MACE-MPA-0 (machine-learned potential) run on Co2Pt2NiAl5 (Amm2), +2.4% uniaxial strain along [010] finished: strain energy Es = 3.328 meV/atom, uniaxial tensile stress (negative in compression) = 3.578 GPa
MACE-MPA-0 (machine-learned potential) run on Pt2AgNiSi4 (Pm), biaxial ε∥ = -1.5%, (001) plane finished: strain energy Es = 4.104 meV/atom, average in-plane stress (tensile positive) = -3.031 GPa
DFT-PBEsol run on layered perovskite Sr2Nb2O7 (Cmc2_1), [001] axis strained uniaxially by -2.4% finished: strain energy Es = 4.375 meV/atom, uniaxial tensile stress (negative in compression) = -4.156 GPa
PET-MAD-S 1.6 (machine-learned potential) run on RbTaP2O8 (C2/m), under uniaxial strain of +1.5% in the [001] direction, other dimensions fixed finished: strain energy Es = 0.355 meV/atom, uniaxial tensile stress (negative in compression) = 0.468 GPa
EAM (force field) run on W2Ta3Ni (P4/mmm), strained +4.5% in shear between [001] and [100] finished: strain energy Es = 10.81 meV/atom, shear component of the stress tensor = 4.753 GPa
PET-OMAD-S (machine-learned potential) run on Al3N2As (I-4m2), biaxial ε∥ = -0.75%, (001) plane finished: strain energy Es = 0.687 meV/atom, average in-plane stress (tensile positive) = -1.085 GPa
EAM (force field) run on hcp Fe (P6_3/mmc), strained +3.6% in shear between [11-20] and [1-100] finished: strain energy Es = 1.164 meV/atom, shear component of the stress tensor = 0.818 GPa
PET-MAD-S 1.6 (machine-learned potential) run on Ir2AgCu3Al2 (R3m), (0001) plane strained biaxially by +2%, remaining dimensions unchanged finished: strain energy Es = 13.18 meV/atom, average in-plane stress (tensile positive) = 7.578 GPa
PET-OMat-S (machine-learned potential) run on Mn3N2 (I4/mmm), +2% biaxial strain in the (001) plane, other dimensions held (remark: not the ground state) finished: strain energy Es = 8.823 meV/atom, average in-plane stress (tensile positive) = 6.456 GPa
Stillinger-Weber (force field) run on HgZnSSe (R3m), biaxial ε∥ = +1.5%, (0001) plane finished: strain energy Es = 3.773 meV/atom, average in-plane stress (tensile positive) = 1.708 GPa
r2SCAN+rVV10 run on ScGe2SbTe5 (P3m1), (0001) plane strained biaxially by +2%, remaining dimensions unchanged finished: strain energy Es = 7.371 meV/atom, average in-plane stress (tensile positive) = 2.002 GPa
N12 run on Hg2Zn3S2Te3 (R3m), [1-100] axis strained uniaxially by +3% finished: strain energy Es = 2.649 meV/atom, uniaxial tensile stress (negative in compression) = 1.127 GPa